According to transition-state theory on rev-vdW-DF2//r²SCAN+rVV10, bis(cyclopentadienyl)dihydridomolybdenum adsorbed on a full inhibitor layer of acetylacetone (enol) (bound by Hacac + OH* → C5H7O2* + H2O; 3.6 per nm²) on amorphous Al2O3 surface bearing 7.2 OH groups per nm² (lateral cell area 1.11 nm², under 10 Pa of gas) (remark: not checked against measurements; one patch of a glass that a learned potential made; the slab has a lower form; with estimated vibrations) has a log10 θeq of the intact molecule at 250 °C, neglecting reactions of -8.5.
According to r²SCAN-D4/SMD//B3LYP-D4, the rupture of the Ge–H bond in GeH(GeH3)2-H (a cluster representing germanium) on reaction with OH⁻ in aqueous medium (1 further explicit water, etchant at 1 mol/L, direct path with no adduct) (remark: this method missed its lab check; the change with temperature is unreliable; with so few waters the separated reactants lie too high, so the etchant seems too reactive; ωB97M-V's barriers for Ge and SiGe are far above those from measured etch rates) has a log10 of the Eyring rate constant per bond (s⁻¹) at 80 °C and 1 M etchant of -2.7.
According to vdW-DF2, SiCl4 on an otherwise clean Ru(0001) surface (coverage 0.99 per nm², reacted: split into SiCl3 (on Ru) and Cl (on Ru), 1 Si-Cl bond opened) (remark: the same calculation in r2SCAN+rVV10 missed its lab check; other products may be lower) has a reactive chemisorption energy, gas-phase reference (negative = exothermic) of -2.02 eV.
According to r²SCAN+rVV10, rutile TiO2 with 2 Ta for Ti and 2 N for O in 8 formula units (lowest arrangement found, stress-free, space group P1, the ideal rutile cell's axes a ≤ b) (remark: not checked against measurements; the cell is polar, so this may be a frozen ferroelectric's response; undoped rutile TiO2 comes out much too soft; includes local shifts around the defects) has an ionic polarization P_ion (nominal charges) of 8.8 μC/cm².
At the ωB97M(2)//PBE0-D3(BJ) level, the gas-phase reaction AsH2(SMe) → AsH + MeSH (remark: not checked against measurements) shows a reaction enthalpy change, ΔH_rxn (298 K) of 173.5 kJ mol⁻¹.
According to LDA, rutile-phase TiO2 containing 2 Y in place of Ti and 1 vacant O site per 8 formula units (lowest-energy configuration found, (110) film under +2% biaxial strain, space group Imm2, ideal rutile axes with a ≤ b) (remark: the same calculation in r2SCAN+rVV10 missed its lab check; for one orientation of the dopants; r2SCAN+rVV10 missed a lab check of how strain shifts anatase's soft mode; undoped rutile TiO2 comes out much too soft) has a soft-mode frequency along the a axis of 190 1/cm, a wavenumber of the soft transverse optical phonon polarised along b of 190 1/cm, a soft-mode frequency along the c axis of 125 1/cm, a relative weight of the soft mode in the phonon part of the permittivity (E ∥ a) of 0.66, a soft-mode share of the b-axis lattice permittivity of 0.66 and a proportion of the ionic dielectric response along c arising from the soft phonon of 0.26.
According to DD-PBE0 on r²SCAN geometries, a single Ir atom inserted into an amorphous SiCN:H network with 39 at.% H (average of the lowest-energy sites of the cells) (remark: not checked against measurements; the glass is a bond-switching model) has a charge-state transition level (3+/+) referenced to the VBM of 0.69 eV, a charge-state transition level (+/0) referenced to the VBM of 2.85 eV and a charge-state transition level (0/−) referenced to the VBM of 3.16 eV.
According to optB88-vdW//rev-vdW-DF2, Al21 Pd8 (I4_1/a, no. 88) (remark: counts from a falsely ferromagnetic state of an element) has an enthalpy of formation of -0.6 eV atom⁻¹.
At the ωB97X-D3(BJ) level, gaseous SiH(NEt2) (name: (diethylamido)hydridosilicon) shows a central atom–ligand distance d(Si–H) of 1.530 Å, a R_Si–N of 1.706 Å and a θ_H-Si-N of 95 deg.
At the rev-vdW-DF2 level, the surface reaction CHNH2* → CNH2* + H* on the Ni-terminated δ-Ni2Si(100) surface (axes b < a < c) (remark: this method missed its lab check) shows an activation barrier relative to the adsorbed reactant of 0.77 eV.
At the r²SCAN+rVV10//rev-vdW-DF2 level, cleavage of fluorine from surface-bound SiFI2, with SiI2 and F both staying adsorbed, on CoSi2(111) terminated by silicon (remark: not checked against measurements) shows a ΔE of reaction with adsorbates at infinite separation of 0.13 eV.
According to RPBE//r²SCAN+rVV10, the etch step (*Ge)2(*SiCl)GeCl + HCl(g) → (*Ge)2GeCl2 + *SiHCl (HCl breaking the Ge-Si dimer bond) on (2×1)-reconstructed Si0.5Ge0.5(100) surface with each dimer atom terminated by one chlorine atom (reacting Ge initially bonded to Cl (2.16 Å), Ge (2.44 Å), Ge (2.45 Å) and Si (2.47 Å), breaking the 2.47 Å bond, cell area 1.22 nm²) (remark: not checked against measurements; one random arrangement of the alloy) has a reactant adsorption energy (negative if bound) of 0.05 eV and a ΔE (separated reactants → product) of 1.02 eV.
At the rev-vdW-DF2 on r²SCAN+rVV10 geometries level, one Cl2 molecule in amorphous SiO2 of low density (at one cell's bottleneck, in a ring of 9 Si and 9 O atoms, centred 2.82 Å from the nearest atom of the undisturbed glass, closest contact Cl to O 2.96 Å) (remark: not checked against measurements; the glass is a bond-switching model) shows a percolation barrier for permeation through the glass, measured from the free gas of -0.02 eV and an ETS − E_min for diffusion (TS: highest point of the easiest path through the glass, min: lowest-energy site) of 0.44 eV.
According to ωB97M-V//ωB97X-D3(BJ), the gas-phase dissociative electron attachment e⁻ + Si(NHtBu) → Si + NHtBu⁻ (remark: not checked against measurements) has a reaction threshold energy from thermochemistry at 0 K of 3.47 eV.
At the rev-vdW-DF2 level, adsorbed CH2NC on Ir(111) shows a q_ads (Bader) of -0.23 e, a change in work function due to adsorption of one adsorbate per 1.03 nm² of -0.59 eV and a maximum harmonic vibrational wavenumber of the adsorbate of 3089 1/cm.
At the ωB97M-V/SMD//B3LYP-D4 level, the aqueous cleavage of the In-O bond of In(OH)2(H2O)-OIn(OH)2(H2O) (a cluster model of In2O3) by H2O2 (keeping its O-O bond) (3 further explicit waters, etchant at 1 mol/L, a path on which the metal first binds the new group) (remark: this method missed its lab check; the metal has fewer neighbors than in many solids, so may react far more easily than its film; the metal may hold too few waters; ωB97M-V's barriers on metals are below measured ones; forms with a further bridge, which can be much lower, were left out) shows an in vacuo electronic energy contribution to the free energy of activation at 25 °C of 55.9 kJ mol⁻¹, a solvation part of ΔG_act (continuum model, T = 25 °C) of -8.2 kJ mol⁻¹, a zero-point energy contribution to the Gibbs free energy of activation at 25 °C of -5.1 kJ mol⁻¹, a thermal contribution to the activation enthalpy (excluding zero-point energy) at 25 °C of -1.8 kJ mol⁻¹ and a contribution of the entropy of activation to ΔG‡ at 25 °C (−TΔS‡) of 2.7 kJ mol⁻¹.
According to PBEsol on rescaled r²SCAN geometries, a free-standing 1.04 nm thick (100) film of Al1 Rh1 (Pm-3m, no. 221) (atomic layers: 7, termination: Al on both faces) (remark: this method missed its lab check on elements' work functions; the relaxation wasn't fully converged) has a Φ of 4.06 eV.
At the r²SCAN (VASP) level, Sn on Si's site at the intrinsic stacking fault on (111) in Si (Fd-3m, no. 227) (charge state 0) shows a tin Bader net charge at the nearest site to the fault plane of 0.1 e, a distance from Sn on the site closest to the fault plane to its nearest Si neighbor of 2.536 Å, an off-site shift Δr(Sn) at the site closest to the fault of 0.01 Å, a Bader charge of Sn far from the fault of 0.1 e, a smallest tin–silicon separation well away from the fault of 2.530 Å and an off-center displacement of Sn far from the fault of 0.00 Å.
According to r2SCAN, an In atom (bonded to 5 O; 3.40 Å from the defect) at interstitial H (charge -1; as H on metal; nearest metals In at 1.9 Å, In at 2.3 Å, Zn at 2.6 Å, Zn at 2.9 Å and In at 3.2 Å) in a-InZnO (In:Zn = 5:1) (remark: such values missed their lab check, which had only other elements; a learned potential made the glass; usually not the lowest form at this charge) has a ¹¹⁵In quadrupolar coupling constant C_Q of -201 MHz and an asymmetry parameter η of the electric field gradient tensor of 0.86.
According to HSE06 on r²SCAN geometries, an H atom (neighbours Ga at 1.55 Å (which has 4 O); nearest O at 2.55 and 2.63 Å) at interstitial H (charge -1; as H on metal; nearest metals Ga at 1.6 Å, In at 2.6 Å, Zn at 2.7 Å, In at 3.4 Å and Ga at 3.6 Å) in InGaZnO4 (amorphous, low density, 4.75 g/cm³) (remark: such values missed their lab check, which had only other elements; a learned potential made the glass; usually not the lowest form at this charge) has a ²H quadrupole coupling C_Q (eQV_zz/h) of 0.070 MHz and an asymmetry parameter η of the electric field gradient tensor of 0.09.
At the ωB97X-D3(BJ) level, gaseous TaEtCl3 (name: trichloro(ethyl)tantalum) shows a θ_max(Cl–Ta–Cl) of 128 deg.
At the r2SCAN level, substitutional calcium on the zirconium site in monoclinic ZrO2 (P2_1/c, no. 14) (charge state -2) (remark: such values missed their lab check, which had only other elements) shows a ΔEB(Zr 3d) w.r.t. perfect bulk (initial-state approx., 1 atom, 3.3 Å from defect center) of -0.51 eV, a Zr 3d BE(defective) − BE(pristine), initial state only, 2-atom mean for the lower-valued of 2 kinds of site at 3.4 Å from the defect centre of -0.48 eV, a Zr 3d BE(defective) − BE(pristine), initial state only, 2-atom mean for the higher-valued of 2 kinds of site at 3.4 Å from the defect centre of -0.36 eV, an initial-state Zr 3d core-level binding-energy shift relative to the perfect crystal, averaged over 2 atoms 3.5 Å from the defect center of -0.38 eV and a ΔEB(Zr 3d) w.r.t. perfect bulk (initial-state approx., 1 atom, 3.9 Å from defect center) of -0.54 eV.
According to HSE06, substitutional carbon on the aluminum site in rhombohedral perovskite LaAlO3 (remark: r2SCAN misplaces the host's 4f levels; a charge may not be stable; the host's gap may be too narrow; this method missed its lab check) has a charge-state transition level (+/0) referenced to the VBM of 4.23 eV, a charge-state transition level (+/0) under the CBM of 1.19 eV, a charge-state transition level (0/−) referenced to the VBM of 4.34 eV and a charge-state transition level (0/−) under the CBM of 1.08 eV.
At the transition-state theory with Eckart tunneling on ωB97M-V//ωB97X-D3(BJ) level, the gas-phase reaction HfI4 + cyclo[OSiH2OSiH2OSiH2] → Hf(OSiH2OSiH2OSiH2I)I3 (second reactant: a molecular model of a siloxane ring of three Si; surface modeled: silica) (remark: not checked against measurements) shows a log10 rate constant (cm3 molecule-1 s-1, 100 °C, high-P limit) of -23.0, a log10 rate constant (cm3 molecule-1 s-1, 200 °C, high-P limit) of -21.2, a log10 rate constant (cm3 molecule-1 s-1, 300 °C, high-P limit) of -20.1 and a log10 rate constant (cm3 molecule-1 s-1, 400 °C, high-P limit) of -19.2.
At the B2GP-PLYP-D3(BJ)//ωB97X-D3(BJ) level, the gas-phase dissociative electron attachment e⁻ + PtMe2 → PtMe⁻ + CH3 (remark: not checked against measurements) shows a reaction threshold energy from thermochemistry at 0 K of 1.19 eV.
According to r2SCAN, the Si adatom on Si/Zr-terminated CrB-type ZrSi(111) (ideal cut, lowest-energy termination) (remark: not checked against measurements) has an effective formation energy at 300 °C relative to the stoichiometric bulk crystal of 0.45 eV.
At the rev-vdW-DF2 level, CH adsorbed on Al/Ni-terminated NiAl(110) shows a q_ads (Bader) of -1.45 e, a change in work function due to adsorption of one adsorbate per 0.94 nm² of -0.12 eV and a maximum harmonic vibrational wavenumber of the adsorbate of 2914 1/cm.
According to ωB97M-V/SMD//B3LYP-D4, the aqueous cleavage of the Si-O bond of SiF3-OB(OH)3⁻ (a cluster model of borosilicate glass) by F⁻ (3 extra explicit H2O, [etchant] = 1 M, associative pathway) (remark: this method missed its lab check; continuum solvation is poor at so high a charge) has a maximum Gibbs energy rise from the reactants or any minimum to a later transition state at 25 °C of 49.5 kJ mol⁻¹, a log10 of the Eyring rate constant per bond (s⁻¹) at 25 °C and 1 M etchant of 4.1 and a log_10 of the per-bond second-order Eyring rate constant (M⁻¹ s⁻¹) at 25 °C in the dilute limit of 4.6.
According to r²SCAN-D4//ωB97X-D3(BJ), the production of NH2⁻ plus Ti(NH2) by dissociative attachment of a free electron to vapor-phase Ti(NH2)2 (remark: not checked against measurements) has a reaction threshold energy from thermochemistry at 0 K of 3.43 eV.
At the PBE0-D3(BJ)//ωB97X-D3(BJ) level, the gas-phase dissociation GeHMeCl → GeHCl + CH3 (remark: not checked against measurements) shows a bond dissociation energy D_0 of 1.83 eV.
At the r²SCAN+rVV10 level, a surface N atom (bonded to H and Si, and to B of the adsorbate; donating an H bond to N; level with the adsorbate-free surface's top heavy atom) beside the adsorbed product of the step N-H* + BCl3 → N-BCl2* + HCl on β-Si3N4(0001) with 6.0 NH2 and 6.0 NH per nm² (coverage 0.67 per nm²) (remark: the product may have lower forms) shows a r(N-H) of 1.03 Å, a r(N-Si) of 1.75 Å, a N(surface)-B(adsorbate) bond distance of 1.38 Å and a H···N distance of the donated hydrogen bond of 1.83 Å.
At the r2SCAN level, a Ga atom (bonded to 4 O; 2.92 Å from the defect) at interstitial H (charge -1; as a hydroxyl; nearest metals Ga at 2.4 Å, In at 2.6 Å, Ga at 2.9 Å, Ga at 3.0 Å and Ga at 3.1 Å) in a-InGaO (In:Ga = 1:1) (remark: such values missed their lab check; a learned potential made the glass; metals trap two of the electrons, and in HSE06 such forms are almost never as stable as charge +1; includes a lasting rearrangement of the glass) shows a ⁷¹Ga quadrupolar coupling constant C_Q of 17.3 MHz and an asymmetry parameter η of the electric field gradient tensor of 0.53.